Simulation summary

Cl substituting for Mo at the coincidence interface of tetragonal MoSi2(110) with bcc Ta(110), 1.06 nm² of interface per solute atom, supercell with 3:7 surface cells, rotation angle 24.7°, in-plane strains in Ta of 1.4% and -3.1% by r2SCAN meta-GGA (remark: not checked against measurements; an idealized interface, with no sites tried inside the Ta; a lower, rearranged form isn't counted; the conductor would break within itself first) => free-surface segregation energy (substitutional, bulk MoSi$_{2}$ reference, solute on the MoSi$_{2}$ fracture face, negative = binding) -6.91 eV
gaseous VO(OH)3 by PBE0-D3(BJ) => dipole moment μ 1.60 D, HOMO energy, E$_{HOMO}$ -9.21 eV, calculated E$_{gap}$ (HOMO-LUMO) 6.94 eV, zero-point vibrational correction 116.8 kJ mol⁻¹, S°_298 327 J/(mol K), strongest IR band position (harmonic) 3908 cm-1
2H-MoS$_{2}$, silver at the molybdenum position by HSE06 hybrid DFT => ZPL position for electron capture by a center of charge 0 0.91 eV, structural relaxation energy after a defect of charge 0 captures an electron 0.02 eV, PL peak position for radiative electron capture by the 0 charge state 0.89 eV, emission bandwidth at 300 K for electron capture by a center of charge 0 0.08 eV
wurtzite Al0.67Sc0.33N with Ca on 8.33% of the cation sites and Si on 8.33% of the cation sites, stress-free, one quasi-random Al24Sc16Si4Ca4N48 cell, single domain by r2SCAN+rVV10 (remark: not checked against measurements) => piezoelectric stress coefficient e$_{33}$ 2.43 C/m², piezoelectric stress coefficient e$_{31}$ -0.65 C/m², piezoelectric stress coefficient e$_{15}$ -0.26 C/m², piezoelectric modulus e$_{31}$,f of a laterally clamped film -2.25 C/m²